DFT results

monoclinic Cd(NH3)2Br2 [No. 12] / r2SCAN with spin–orbit coupling / spin-orbit split-off energy: 0.14 eV / SOC-induced valence-band spin splitting: 0.00 meV / linear-in-k valence-band spin-splitting parameter: 0.00 eV Å / spin splitting ΔCB: 0.00 meV / CB spin-splitting coefficient α: 0.00 eV Å
double perovskite He2CaZrF6 / r2SCAN with spin–orbit coupling / spin-orbit split-off energy: 0.031 eV / SOC-induced valence-band spin splitting: 0.00 meV / linear-in-k valence-band spin-splitting parameter: 0.00 eV Å / spin-orbit split-off energy of the conduction band: 0.099 eV / spin splitting ΔCB: 0.00 meV
tetragonal Ra2HfSe2S2 [No. 139] / r2SCAN with spin–orbit coupling / spin-orbit split-off energy: 0.49 eV / SOC-induced valence-band spin splitting: 0.00 meV / linear-in-k valence-band spin-splitting parameter: 0.00 eV Å / spin splitting ΔCB: 0.00 meV / CB spin-splitting coefficient α: 0.00 eV Å
orthorhombic MgCdTeSe [No. 24] / r2SCAN with spin–orbit coupling / spin-orbit split-off energy: 0.64 eV / SOC-induced valence-band spin splitting: 0.00 meV / spin splitting ΔCB: 0.00 meV
trigonal Mg2SeS [No. 156] / r2SCAN with spin–orbit coupling / spin-orbit split-off energy: 0.30 eV / SOC-induced valence-band spin splitting: 0.00 meV / spin splitting ΔCB: 0.00 meV
trigonal Zn2SeS [No. 156] / r2SCAN with spin–orbit coupling / spin-orbit split-off energy: 0.27 eV / SOC-induced valence-band spin splitting: 0.00 meV / spin splitting ΔCB: 0.00 meV
trigonal KNaPtF6 [No. 149] / r2SCAN with spin–orbit coupling / spin-orbit split-off energy: 0.69 eV / SOC-induced valence-band spin splitting: 6 meV / spin splitting ΔCB: 29 meV
rhombohedral Sc2Se3 [No. 148] / r2SCAN with spin–orbit coupling / spin-orbit split-off energy: 0.43 eV / SOC-induced valence-band spin splitting: 0.00 meV / linear-in-k valence-band spin-splitting parameter: 0.00 eV Å / spin splitting ΔCB: 0.00 meV / CB spin-splitting coefficient α: 0.00 eV Å
tetragonal In2GeS [No. 122] / r2SCAN with spin–orbit coupling / spin-orbit split-off energy: 0.13 eV / SOC-induced valence-band spin splitting: 43 meV / linear-in-k valence-band spin-splitting parameter: 0.30 eV Å / spin splitting ΔCB: 0.00 meV / CB spin-splitting coefficient α: 0.28 eV Å
rock salt SrSe [No. 225] / r2SCAN with spin–orbit coupling / spin-orbit split-off energy: 0.40 eV / SOC-induced valence-band spin splitting: 0.00 meV / linear-in-k valence-band spin-splitting parameter: 0.00 eV Å / spin splitting ΔCB: 0.00 meV / CB spin-splitting coefficient α: 0.00 eV Å
rhombohedral Rb3NbTe3Se [No. 160] / r2SCAN with spin–orbit coupling / spin-orbit split-off energy: 0.32 eV / SOC-induced valence-band spin splitting: 0.00 meV / spin splitting ΔCB: 0.00 meV
CuIn2PS2 [I-4m2] / r2SCAN with spin–orbit coupling / spin-orbit split-off energy: 0.059 eV / SOC-induced valence-band spin splitting: 13 meV / linear-in-k valence-band spin-splitting parameter: 0.28 eV Å / spin splitting ΔCB: 0.00 meV / CB spin-splitting coefficient α: 0.17 eV Å